Crystal, Space group, Method, Volume per atom [Å^3/atom]
La2ZnGe6, "Amm2, orthorhombic", r²SCAN, 22.1
NaBa2Bi3, "I4mm, tetragonal", r2SCAN+rVV10, 35.8